gallium antimonide, Co(Ga) defect, within the relaxation time approximation at 300 K, 1 × 10^20 defects per cm^3, each with charge -1 and 3 unpaired electrons, no scattering by free carriers; r²SCAN + T-matrix and Boltzmann transport (remark: this method missed its lab check on dopants that give free carriers; the defect's scattering is probably a little low; leaves out scattering by the defect's spin or reorientation); phonon frequency (below which 50% of the heat is carried) 1.1 THz; phonon mean free path (below which 50% of the heat is carried) 520 nm
aqueous oxidation of the Si-Si bond of Si(OH)3-SiH2BH3⁻ (a cluster model of boron-doped silicon) by H2O2, 3 extra explicit waters, c(etchant) = 1 mol/L, oxidation in one step; ωB97M-V/C-PCM//B3LYP-D4 (remark: this method missed its lab check; the change with temperature is unreliable; another saddle is lower in this method); log10 of the Eyring rate per bond in s⁻¹ (80 °C, 1 mol/L of etchant) -8.3
CH3N(ads) → CH2N(ads) + H(ads) on Al/Cu-terminated η2-CuAl(001) in the b < c < a axis setting; RPBE//rev-vdW-DF2 (remark: not checked against measurements); reaction energy (each species adsorbed separately) 0.18 eV
gaseous SnH2Et, name: ethyldihydridotin; binary-encounter-Bethe (BEB) theory on G0W0 levels//ωB97X-D3(BJ) (remark: this method missed its lab check); peak total electron-impact ionization cross section 11.6 Å²
zinc-blende Si0.5Ge0.5, Se(Si) defect, an ordered alloy, charge +1, spin 1/2, about Td symmetry, nucleus: Si with 4 Ge at 2.40 Å, 5.92 Å from the atom with the most spin, mean of 12 alike; r²SCAN on HSE06 geometries (remark: the isotropic part lacks core polarization); isotropic ²⁹Si hyperfine coupling a -13.7 MHz; axial ²⁹Si hyperfine coupling b (A∥ = a + 2b) -0.70 MHz
a-InZnO (In:Zn = 1:2), O atom (neighbours Zn at 1.94 Å (which has 4 O), Zn at 2.05 Å (5 O), In at 2.18 Å (5 O), In at 2.24 Å (6 O)), defect-free quenched configuration #5; HSE06 ΔSCF on r²SCAN geometries (remark: not checked against measurements; a learned potential made the glass); core-level O 1s binding-energy shift (relative to its element's mean in the defect-free film) -0.05 eV
adsorbed Co monomer on ML 1T-HfSe2; r²SCAN+rVV10 (remark: functionals disagree on its spin); distance to the nearest Se atom (at its lowest site) 2.30 Å; height above the clean surface's outermost atom (at its lowest site) 0.29 Å; Bader charge (at its lowest site) 0.18 e; magnitude of its Hirshfeld spin moment (at its lowest site) 1.37 μB
bcc tantalum, v(Ta)-mediated Re(Ta) diffusion, path: the lowest for long-range travel; r2SCAN (remark: the same calculation in PBEsol missed its lab check); isotropic principal value of the saddle's elastic dipole less the ground state's orientation average (positive if it expands the crystal) 1.3 eV
Mo2C (space group Pbcn), In on Mo's site; PBEsol on r²SCAN geometries (remark: not checked against measurements); solution energy (against bulk In and bulk Mo) 2.80 eV
a-InZnO (In:Zn = 1:1), O atom (bonded to 3 In and 1 Zn; 2.71 Å from the defect) at an O vacancy holding two H (charge +2; as one H on metal and a hydroxyl; the missing O was bonded to 2 In and 2 Zn; nearest metals Zn at 1.9 Å, In at 2.1 Å, Zn at 2.6 Å, In at 3.0 Å and In at 3.6 Å); HSE06 on r²SCAN geometries (remark: such values missed their lab check; a learned potential made the glass); quadrupole coupling C_Q of ¹⁷O -1.28 MHz
a-InGaO (In:Ga = 1:2), Ga atom (bonded to 5 O; 3.15 Å from the defect) at interstitial H (charge -1; as H on metal; nearest metals Ga at 1.7 Å, In at 1.9 Å, Ga at 3.1 Å, Ga at 3.2 Å and In at 3.2 Å); r2SCAN (remark: such values missed their lab check; a learned potential made the glass; usually not the lowest form at this charge; includes a lasting rearrangement of the glass; the sign means little, as η is near 1); quadrupole coupling C_Q of ⁷¹Ga 7.9 MHz; field-gradient asymmetry η 0.99
Zn_2 on hydroxylated m-HfO2(-111) (2.3 terminal and 2.3 bridging OH groups per nm²), not reacted with the substrate; HSE06+D3(BJ)//r²SCAN+rVV10 (remark: the same calculation in r2SCAN+rVV10 missed its lab check; the heaped form may be barely stable, or a saddle); energy of the heaped or upright form less the flat-lying form 0.29 eV
amorphous In-Ga-Zn oxide (In:Ga:Zn = 2:1:2), nearest metal to an H on metal at an O vacancy holding one H (charge -1; with two electrons trapped on metals); LAK ΔSCF on r²SCAN geometries (remark: not checked against measurements; a learned potential made the glass; most sites may ionize in a larger cell; some sites aren't minima in HSE06; some sites include a lasting rearrangement of the glass; most sites are probably less stable than at charge +1); scatter (1σ) of the core-level In 3d binding-energy shift (over 10 sites where that is In) 0.19 eV
interstitial O near the interface of orthorhombic Hf0.5Zr0.5O2(100) on amorphous SiO2, 1.2 Å into the amorphous SiO2 from interface 1, bonded to 1 O + 1 Si at charge +2, bonded to 1 Hf + 1 Si at charge -2; HISS (remark: one site in one model; a metastable level in HSE06; not converged with the cell's size; the same calculation in HSE06 missed its lab check); transition level above valence band of orthorhombic Hf0.5Zr0.5O2 (-1/-2) 2.60 eV
beta-Ga2O3(010) bearing 5.8 terminal OH/nm² and 5.8 bridging OH/nm², etch step *Ga + *OH + HF(g) + H2O(g) → *Ga-F + H2O(g) + H2O(g) (HF turning OH into H2O, with H2O as the proton's relay), simulation cell of 1.37 nm²; r²SCAN+rVV10 (remark: not checked against measurements); co-adsorption energy of both molecules before reaction (negative if bound) -1.49 eV; reaction energy (from the separated reactants to the separated products) 0.14 eV; reaction energy (from the separated reactants to the separated products, at the best site found) -0.42 eV; reaction energy (from the separated reactants to the adsorbed products, before desorption) -1.97 eV
alpha-Al2O3 (space group R-3c), C on O's site next to Hf on Al's site, charge 0, spin 1/2, about C1 symmetry, nucleus: Al with 5 O at 1.83 to 2.09 Å and 1 C at 1.94 Å, 1.94 Å from the atom with the most spin; HSE06; quadrupole coupling eQVzz/h of ²⁷Al -12.3 MHz; field-gradient asymmetry η 0.38; net spin on the atom (in its Voronoi cell) 0.010 electrons; net s spin on the atom (in its PAW sphere) -0.003 electrons; net d spin on the atom (in its PAW sphere) 0.004 electrons
hexagonal molybdenum phosphide (space group No. 187), Y(Mo) defect; r2SCAN (remark: not checked against measurements); solution energy (against bulk Y and bulk Mo) 0.45 eV
Ni2Si (space group Pnma), B migration by the interstitial mechanism; r²SCAN+rVV10 on rescaled r²SCAN geometries (remark: not checked against measurements; reaching this path from the most stable site may cost more); migration barrier for diffusion in three dimensions (without zero-point energy) 1.03 eV; migration barrier for diffusion in three dimensions (with zero-point energy from r2SCAN) 1.00 eV
a W vacancy near the interface of amorphous HfO2 on monolayer WSe2, 3.2 Å into the monolayer WSe2 from interface 1, at a site bonded to 6 Se, Fermi level at the VBM of monolayer WSe2, against bcc W; HISS (remark: one site in one model; the carrier is trapped on other atoms nearby; not converged with the cell's size; a hybrid's energy for a metal is a doubtful reference; not checked against measurements); formation energy (charge -3) 8.08 eV
the reaction Ti(N(CH3)2)* + H* → Ti* + HN(CH3)2* on Si/Ti-terminated Ti5Si3(0001); harmonic transition-state theory on RPBE//rev-vdW-DF2 (remark: the program warned about an electronic state; the saddle is only one stage's, and another may be higher; DFT didn't follow the whole path); log10 of the forward rate constant in s⁻¹ (200 °C, per site at unit coverages) -6.7; log10 of the forward rate constant in s⁻¹ (300 °C, per site at unit coverages) -3.1; log10 of the forward rate constant in s⁻¹ (400 °C, per site at unit coverages) -0.6; log10 of the backward rate constant in s⁻¹ (300 °C, per site at unit coverages) 8.3
one Ti atom on free-standing pristine monolayer 1H-MoSe2; rev-vdW-DF2 on r²SCAN+rVV10 geometries (remark: not checked against measurements; the saddle is unconfirmed; a trap on the path costs more to leave; the highest hop lies on one face, not in the crossing; assumes that the spin changes freely); barrier to pass through the sheet from where it lands 0.31 eV
clean InP(110) surface, reaction Sb (adatom) + P (top layer) → Sb (top layer) + P (adatom) (an adatom's exchange into the top layer), A = 1.47 nm² per surface cell; transition-state theory on rev-vdW-DF2//r²SCAN+rVV10 (remark: not checked against measurements); log10 of the rate constant of crossing the barrier in s⁻¹ (400 °C) 6.4; log10 of the rate constant of crossing the barrier in s⁻¹ (550 °C) 7.6; log10 of the rate constant of crossing the barrier in s⁻¹ (700 °C) 8.4
amorphous In-Ga-Zn-O (In:Ga:Zn = 2:1:3), O atom (bonded to 1 In and 3 Zn; 3.86 Å from the defect) at an O vacancy (charge 0; the missing O was bonded to 1 In and 2 Zn; nearest metals Zn at 1.2 Å, In at 1.8 Å, Zn at 2.5 Å, Zn at 3.3 Å and Zn at 3.3 Å); r2SCAN (remark: not checked against measurements; a learned potential made the glass; with the core hole its sign may differ); initial-state O 1s binding-energy shift (relative to its element's mean in the defect-free film) -0.49 eV; initial-state O 1s binding-energy shift (relative to the same atom without the defect) -0.04 eV
clean m-ZrO2(-111), O atom (in C12H10Co2O6; bonded to C; one of 4 alike) of reacted dicobalt hexacarbonyl tert-butylacetylene (rearranged), surface coverage 0.75 nm⁻²; r²SCAN on r²SCAN+rVV10 geometries (remark: other products may be lower); Bader charge of O (ground state) -1.14 e; range of the initial-state O 1s shifts over the like atoms (highest less lowest) 0.45 eV
amorphous In-Ga-Zn oxide (In:Ga:Zn = 2:3:1), O atom (bonded to 2 In and 2 Ga; to 3 Ga without the defect; 2.54 Å from the defect) at interstitial H (charge -1; as a hydroxyl; nearest metals Ga at 2.3 Å, Zn at 2.5 Å, In at 2.6 Å, Ga at 3.1 Å and In at 3.1 Å); r2SCAN (remark: such values missed their lab check; a learned potential made the glass; metals trap two of the electrons, and in HSE06 such forms are almost never as stable as charge +1; includes a lasting rearrangement of the glass); quadrupole coupling C_Q of ¹⁷O 2.50 MHz; field-gradient asymmetry η 0.72
H-covered AlN(0001)-2×2 with N adatoms, reaction H(g) + H* → H2(g) (abstraction by a radical) at a surface N adatom, 1.00 nm² cell; rev-vdW-DF2//r²SCAN+rVV10 (remark: r2SCAN+rVV10 missed its lab check on barriers); activation barrier (from the adsorbed state) 0.35 eV; transition-state energy (relative to the separated reactants) 0.30 eV; reverse barrier (from the adsorbed products) 0.04 eV; overall barrier (largest rise from any state to a later one, desorption included) 0.37 eV
pristine W(110), surface W atom (bonded to 10 W, and to In of the adsorbate; level with the adsorbate-free surface's top heavy atom; one of 3 alike) beside the adsorbed product of the step InMe3 → InMe2* + Me*, surface coverage 0.88 nm⁻²; r²SCAN+rVV10 (remark: the product may have lower forms); shortest bond length W-W 2.70 Å; longest bond length W-W 3.21 Å; bond length W-In (to the adsorbate) 2.87 Å
initially bare Co(0001), after adsorbing 1.6 H per nm², 0.63 nm² cell; r²SCAN+rVV10; number of broken back bonds in the cell 0
ordered Hf0.5Zr0.5O2 (space group No. 7), (La(Zr)–v(O)) defect complex, O position, neighbour shell 1 Hf + 2 Zr averaging 2.11 Å, spin moment 0 μB at q = -1, 1 μB at q = -2; HISS (remark: one charge is never the lowest (negative U); such barriers missed their lab check, and real ones can be far lower); classical capture barrier from the configuration-coordinate curves (electron capture at charge -1) 0.04 eV; Marcus capture barrier (electron capture at charge -1) 0.04 eV
reaction Pt(acac)2(g) + 3/4 (CH3)3CNH2(g) → Pt(s) + 7/4 Hacac(g) + 3/4 CH3C(CH2)NH2(g) + 3/4 C2H4(g) + 1/2 CO(g), Hacac: acetylacetone (enol), acac: acetylacetonate; ωB97M-V with measured sublimation enthalpies (remark: this method missed its lab check); reaction enthalpy at 298 K -0.07 eV
reaction hfac* → CF2C(O)CHC(CF3)O* + F* on Al/Cu-terminated θ-CuAl2(101), hfac: hexafluoroacetylacetonate; optB88-vdW//rev-vdW-DF2 (remark: the same calculation in rev-vdW-DF2 missed its lab check; the surface itself rearranges); activation barrier from the adsorbed reactant 0.21 eV
reactant complex (RC) for the ligand-exchange reaction MoOF4 + Zn(C2H5)2 → MoO(C2H5)F3 + Zn(C2H5)F in the gas phase, multiplicity: singlet; ωB97X-D3(BJ); Mo-F distance (bond that the reaction breaks) 1.86 Å; Mo-F Mayer bond order (bond that the reaction breaks) 0.82; Zn-C distance (bond that the reaction breaks) 1.99 Å; Zn-C Mayer bond order (bond that the reaction breaks) 0.84; Mo-C distance (bond that the reaction forms) 2.95 Å; Mo-C Mayer bond order (bond that the reaction forms) 0.19